Calculated properties

We ran ωB97M-V//ωB97X-D3(BJ) on gaseous NbOCl (name: chlorooxoniobium) and found that its proportion of Nb 4d character in the vertically ionised molecular orbital is 84 %, its proportion of Cl 3p character in the vertically ionised molecular orbital is 9 %, its fraction of the vertically ionized orbital outside the occupied free-atom shells is 6 % and its rms radius of the orbital vacated by ionization without geometry relaxation is 1.4 angstrom.
We ran ωB97M-V//ωB97X-D3(BJ) on gaseous Nb(SiH3)Cl4 (name: tetrachloro(silyl)niobium) and found that its proportion of Nb 4d character in the vertically ionised molecular orbital is 31 %, its proportion of Si 3p character in the vertically ionised molecular orbital is 27 %, its proportion of Cl 3p character in the vertically ionised molecular orbital is 27 %, its proportion of H 1s character in the vertically ionised molecular orbital is 6 %, its fraction of the vertically ionized orbital outside the occupied free-atom shells is 4 % and its rms radius of the orbital vacated by ionization without geometry relaxation is 2.0 angstrom.
We ran ωB97M-V//ωB97X-D3(BJ) on gaseous Nb(NtBu)Cl2 (name: (tert-butylimido)dichloroniobium) and found that its proportion of Nb 4d character in the vertically ionised molecular orbital is 72 %, its proportion of Nb 5s character in the vertically ionised molecular orbital is 20 %, its fraction of the vertically ionized orbital outside the occupied free-atom shells is 5 % and its rms radius of the orbital vacated by ionization without geometry relaxation is 1.4 angstrom.
When gaseous Nb(OEt)3 (name: triethoxoniobium) is calculated with ωB97M-V//ωB97X-D3(BJ), the proportion of Nb 4d character in the vertically ionised molecular orbital is 66 %, the proportion of Nb 5s character in the vertically ionised molecular orbital is 30 % and the rms radius of the orbital vacated by ionization without geometry relaxation is 1.6 angstrom.
We ran ωB97M-V//ωB97X-D3(BJ) on gaseous Nb(O)Me2 (name: dimethyloxoniobium) and found that its proportion of Nb 4d character in the vertically ionised molecular orbital is 70 %, its proportion of Nb 5s character in the vertically ionised molecular orbital is 18 %, its fraction of the vertically ionized orbital outside the occupied free-atom shells is 5 % and its rms radius of the orbital vacated by ionization without geometry relaxation is 1.5 angstrom.